Simulation summary

- HfSnO<sub>4</sub> (space group Cmmm, orthorhombic): TASK computed minimum vertical band gap 3.940 eV
- TaWV<sub>2</sub>S<sub>8</sub> (space group Pmm2, orthorhombic), +1.6% isotropic strain within the (010) plane: HSEsol magnetization M 0.24 μB per atom
- MgZnSeS (space group P1): r2SCAN+rVV10 atomic volume 22.0 Å³ per atom
- TaNbV<sub>2</sub>O<sub>10</sub> (space group Amm2, orthorhombic): DFT (LDA) E<sub>f</sub> -2.75 eV/atom